Compound & Space group & System & expt. & Theory & Remark & Result \\
\hline
ordered In0.375Ga0.625N & P3m1 & Mn_Ga defect (site 3 of 5), 1 in 15 & - & DFT (PBEsol) & doubtful: two programs disagree under PBEsol & energy of substitution 1.70 eV \\
Ti3MoN2(0 1 0) & Imm2 & 4.1 Å film & - & DFT (PBEsol) & - & electronic DOS in a window of about ±0.2 eV centered on the Fermi energy 0.943 states/eV per atom \\
ordered HfSTe0.5Se0.5 & - & 2D form & - & MACE-MPA-0+D3(BJ) (machine-learned potential) & - & ΔE_mix vs. isostructural 2D HfSSe and 2D HfSTe 2.211 meV/atom \\
GeSSe & P2/m & 2D form, 5 layers & - & PBE+D3(BJ) & doubtful & electronic DOS in a window of about ±0.2 eV centered on the Fermi energy 0.127 states/eV per atom \\
ordered In0.5Ga0.5As0.5Sb0.5(11-20) & R3m & 4.3 Å film & - & DFT (PBE) & - & E_vac − E_CBM 3.64 eV \\
GaAl5N6 & P31m & V_N^{0} defect (site 1 of 3), 36-atom cell, from the pure elements & - & SevenNet-0 (machine-learned potential) & - & ΔE_f 6.02 eV \\
WHfO4 & Pmn21 & - & - & DFT (r2SCAN) & - & electronic DOS in a window of about ±0.4 eV centered on the Fermi energy 0.346 states/eV per atom \\
Nb2MoCN2(11-20) & P-6m2 & 4.4 Å film & - & DFT (r2SCAN) & - & workfunction 3.97 eV \\
FeSb2(0 0 1) & Pnnm & 4.7 Å film & - & PET-OMat-S (machine-learned potential) & - & specific surface energy 0.78 J m-2 \\
wurtzite ZnS & P63mc & (11-20) surface, 7.7 Å film & ZnS (phase not stated): ionisation energy = 7.5 eV (photothreshold) & DFT (PBE) & - & ionisation energy 6.22 eV \\
PtS2(1 1 0) & Pa-3 & 10.3 Å film & - & DFT (r2SCAN) & - & electronic DOS in a window of about ±0.2 eV centered on the Fermi energy 0.520 states/eV per atom \\
ordered Hg0.25Zn0.75S0.5Se0.5 & Pmm2 & - & - & DFT (r2SCAN) & - & theoretical maximum bandgap in the neighbourhood of the Fermi energy 1.131 eV; theoretical ε(lowest unoccupied) − ε(highest occupied) 1.131 eV \\